ZrGa2Ge (zirconium gallium germanide) [P4/mmm]
functional: DFT-r2SCAN
mean atomic volume: 17.5 Å^3/atom

AuC4N3 [Ima2]
functional: r2SCAN+D3(BJ)
remark: doubtful: it relaxed to a cell whose proportions differ from the given one's by over 8%
lowest q = 0 optical phonon frequency ν_opt (minus sign if imaginary): -117.8 cm-1

Sr2ScIn3O8 (strontium scandium indium oxide) [Cm]
functional: r2SCAN+D3(BJ)-ATM
remark: doubtful: it includes the strain energy of another functional's geometry
formation enthalpy: -2.60 eV/atom

Cr-Ni-Ag compound CrNi2Ag [P4/mmm]
functional: BLYP
computed E_gap: 0.00 eV

TiSi3C4 [Amm2], (001) biaxial strain, ε = +1%
functional: DFT-r2SCAN
mean atomic volume: 11.2 Å^3/atom

FrRb2Ag3As2 (francium rubidium silver arsenide) [R-3m]
functional: DFT-r2SCAN
lowest q = 0 optical phonon frequency ν_opt (minus sign if imaginary): 42.17 cm-1
mean high-frequency relative permittivity: 6.685
mean long-wavelength refractive index: 2.586

TiTaAlC (titanium tantalum aluminum carbide) [P-3m1]
functional: DFT-r2SCAN
basal-plane ρ_e-ph at 300 K: 12.90 micro-ohm cm
phonon-limited resistivity along the c axis at 300 K: 79.01 micro-ohm cm
λ_e-ph: 0.190
300 K electron mean free path: 13.30 nm

MgIn2GeN4 [I-42m], with the lattice vectors of MgIn2SnN4
functional: PET-OMat-S (machine-learned potential)
remark: without LO-TO splitting
highest phonon wavenumber at q = 0 (without LO–TO splitting): 582 cm-1